formula	symmetry	theory	result
La2MgAg4Al3	P-4m2, no. 115	r2SCAN	resistivity times mean free path along worst axis 24.0 ×10⁻¹⁶ Ω m²; spin polarisation of current 10 %
Cu6AuSi	P-6m2, no. 187	r2SCAN	resistivity times mean free path along worst axis 14.6 ×10⁻¹⁶ Ω m²
SrRh	Pnma, no. 62	r2SCAN	resistivity times mean free path along worst axis 120 ×10⁻¹⁶ Ω m²
CaMg4Ag2	Cmmm, no. 65	r2SCAN	resistivity times mean free path along worst axis 13.1 ×10⁻¹⁶ Ω m²
Pt2AgGa2	P4/mbm	r2SCAN	resistivity times mean free path along worst axis 19.3 ×10⁻¹⁶ Ω m²
Y2MgPt4Ge3	P-4m2	r2SCAN	resistivity times mean free path along worst axis 15.5 ×10⁻¹⁶ Ω m²
Hf5Ru6Zn	Immm, no. 71	r2SCAN	resistivity times mean free path along worst axis 18.1 ×10⁻¹⁶ Ω m²
Sc6Ni5Cu	Cmmm, no. 65	r2SCAN	resistivity times mean free path along worst axis 9.04 ×10⁻¹⁶ Ω m²
La2Pd2Ag	P4/mbm, no. 127	r2SCAN	resistivity times mean free path along worst axis 18.8 ×10⁻¹⁶ Ω m²
La4Bi2AsS	Imma	r2SCAN+rVV10	resistivity times mean free path along worst axis 35.9 ×10⁻¹⁶ Ω m²
Ca3U2PuN6	C2/m, no. 12	r2SCAN	resistivity times mean free path along worst axis 92.6 ×10⁻¹⁶ Ω m²; spin polarisation of current 99 %
YPd3As2	P-3m1	r2SCAN	resistivity times mean free path along worst axis 15.9 ×10⁻¹⁶ Ω m²